First-principles data

Calculations on LaH3 (space group Fm-3m) with r2SCAN yield a calculated energy band gap of 0.1 eV. Measurements on it find an optical gap of 1.87 eV.
With r2SCAN, we obtain for ordered Rb0.5Li0.5F (space group I-42d) a net magnetization of 0.0 μB/atom.
Calculations on LiBH4 (space group F-43m) with rev-vdW-DF2 yield a V/N of 8 Å³ per atom.
With r2SCAN, we obtain for Li2BaGeS4 (space group I-42m) a volumetric mass density of 3.23 g/cm³, a formation energy ΔE_cp relative to the most competing phases of -23 meV atom⁻¹ and an E_coh of 4.07 eV/atom. As measured, it has a density of 3.303 g/cm³ (tetragonal, calculated from X-ray cell).
Calculations on LiFe2Ir2P12 (space group C2/m) with r2SCAN yield a net magnetization of 0.0 μB/atom.
With anisotropic Eliashberg theory in PBEsol, we obtain for ReZn (space group P-6m2) an anisotropic Eliashberg T_c of 4.6 K.
With HSE06, we obtain for RbBF4 (space group I41/amd) a calculated E_g (direct) of 10.40 eV.
With scattering in proportion to the density of states in r²SCAN, we obtain for defect chalcopyrite ZnGa2S4 (space group I-4) (temperature: 300, doping: 19) a thermopower at n = 10¹⁹ cm⁻³ and T = 300 K with a scattering rate proportional to the density of states of -97 uV/K and a Seebeck coefficient α at n_h = 10¹⁹ cm⁻³ and T = 300 K with relaxation time τ ∝ 1/DOS of 413 uV/K.
With PBEsol, we obtain for In2Pb4Sn (space group I4/mmm) a superconducting coherence length in the clean limit of 126 nm, a λ⟨ω²⟩ of 51 meV², a Fermi-surface variation of the superconducting energy gap Δ of 28 %, a λ_L (clean limit) of 36 nm and a logarithmic average phonon frequency ω_log of 5.2 meV.
Calculations on Sr2IrNbO6 (space group I4/m) with r²SCAN+rVV10 (remark: without LO-TO splitting) yield a maximum zone-center phonon frequency (no LO-TO splitting) of 825 cm^-1.
Calculations on HgAs2O6 (space group P-31m) with r²SCAN+rVV10 yield a formation energy from the elements of -1.2 eV/atom.
Calculations on Na16PdO7 (space group Fm-3m) with r2SCAN yield a volumetric mass density of 2.68 g/cm³, a formation energy ΔE_cp relative to the most competing phases of 85 meV atom⁻¹ and an E_coh of 2.83 eV/atom.
With PBEsol, harmonic, we obtain for PrAg2In (space group Fm-3m) a maximum lattice vibrational frequency at the PBEsol level of 152 cm^-1, a largest-magnitude imaginary phonon wavenumber from PBEsol (written as a negative number, 0 if there is none) of 0 cm^-1 and a lowest Γ-point optical phonon frequency (PBEsol, negative if imaginary) of 88 cm^-1.
Calculations on Y3ScZn4 (space group Im-3m) with r2SCAN yield a calculated energy band gap of 0.0 eV.
With DD-r²SCANH, we obtain for delta-AlO(OH) (space group Pmn21) a DD-r2SCANH minimum direct gap minus fundamental gap of 0.00 eV.
Calculations on RbSbClF3 (space group I-42m) with r2SCAN yield an ω_max(Γ) without LO-TO splitting of 568 cm^-1, a phonon frequency ω of the strongest Raman-active mode with 120 < ω < 400 cm⁻¹ of 166 cm^-1, a Raman scattering efficiency of the strongest peak in the 120–400 cm⁻¹ range of 8.4 10⁻⁹ per cm and steradian, a combined scattering efficiency of all Raman peaks from 120 to 400 cm⁻¹ (longitudinal optical phonons omitted) of 42.6 10⁻⁹ per cm and steradian and a Raman area ratio A_peak/A_total (strongest peak within 120–400 cm⁻¹ over full spectrum) of 2 %.